First-principles data

crystal	system	method	remark	⁷¹Ga quadrupolar coupling constant C_Q [MHz]	electric field gradient asymmetry parameter
amorphous InGaZnO₄ (a-InGaZnO₄)	Ga atom (bonded to 6 O at 1.90 to 2.15 Å), melt-quench model no. 4, without defects	DFT-r2SCAN	such values missed their lab check; a learned potential made the glass	-6.5	0.17
amorphous Ga₂O₃ (a-Ga₂O₃)	Ga atom (bonded to 5 O at 1.85 to 1.97 Å), melt-quench model no. 2, without defects	DFT-r2SCAN	such values missed their lab check; a learned potential made the glass	-5.3	0.52